Crystal	Space group	Method	Volume [Å3/atom]
GdTa4C5	C2/m	r2SCAN meta-GGA	11.9
Cs1 I5 Tl4	C2/m, No. 12	DFT (PBE)	45.8
Mg2 O5 Sb2	C2/c, No. 15	DFT (PBE)	18.9
MgW4Pt5	P4/m	DFT (PBE)	15.8